DFT results

monoclinic ordered K<sub>0.5</sub>Na<sub>0.5</sub>H<sub>2</sub>N [Pm], pressurized to 1.5 GPa
functional: HSE06@PBE
theoretical minimum direct band gap: 3.345 eV

trigonal ordered ZnS<sub>0.5</sub>Te<sub>0.5</sub> [P3m1]
functional: GW (G0W0@PBE)
theoretical minimum direct band gap: 1.117 eV